{"formula": "Rh2Ba", "sg": "No. 194", "case": "(10-10) facet", "xc": "r2SCAN", "work function Φ [eV]": 2.15}
{"formula": "Tl2GaAlTe4", "sg": "I-42m", "xc": "HSE06", "calculated bandgap energy [eV]": 0.96}
{"formula": "Si: silicon with 3 O added and 1 Si removed, structure 640529", "xc": "r2SCAN", "ΔE vs. initial structure [eV]": -0.49}
{"formula": "CuI containing 10^16 S atoms/cm³, grown at 350 °C and anion richness 0.69 (0 = anion-poor, 1 = anion-rich)", "xc": "VASP (PBEsol with hybrid band edges)", "common logarithm of the number of holes per cubic centimeter": 19.05, "thermal ionisation energy of the acceptor [eV]": 0.327, "common logarithm of the solubility per cubic centimeter": 18.19, "dopant supersaturation [eV]": -0.138}